First-principles data

LDA gives the 8-formula-unit CaTiO3 perovskite supercell with 1 Sr substituted for Ca and 1 Zr for Ti (SQS, no configurational averaging, zero stress, space group: P1, pseudocubic axes: a ≤ b ≤ c) (remark: not checked against measurements; the perovskite cell's tilts and polarity may come from its cation order; the cell is polar, so this may be a frozen ferroelectric's response; includes local shifts around the defects) a P_ion (formal charges) of 6.5 μC/cm2.